{"compound": "monoclinic CaMnReO8 (calcium manganese rhenium oxide)", "space_group": "Cm", "method": "DFT-PBEsol", "remark": "doubtful: it includes the strain energy of another functional's geometry", "energy of mixing from CaMn2O8 and CaRe2O8 in the P-3m1 structure [meV/atom]": -1.085}